| Compound | Case | Functional | Remark | Result |
|---|---|---|---|---|
| nonpolar o-phase (Pbcn) HfO2 (111) film with 5 layers of metal ions and vacuum on both sides | indexed on a 4.9 × 5.7 × 5.2 Å cell, with 2 H2O taken up on each face per 48 Å² cell | LDA on r²SCAN+rVV10 geometries | the same calculation in r2SCAN+rVV10 missed its lab check; the bare film is only metastable; it may have no barrier to the lower form; only metastable | E_ads per H2O on the clean slab (negative if exothermic) -2.242 eV |
| freestanding ZrO2 membrane with (110) faces and 6 cation layers, derived from the tetragonal P42/nmc polymorph | indexed on a 3.6 × 3.6 × 5.2 Å cell, with 1 HCl taken up on each face per 26 Å² cell | PBEsol on r²SCAN+rVV10 geometries | not checked against measurements; the bare film is only metastable; it may have no barrier to the lower form; only metastable | E_ads per HCl on the clean slab (negative if exothermic) -1.733 eV |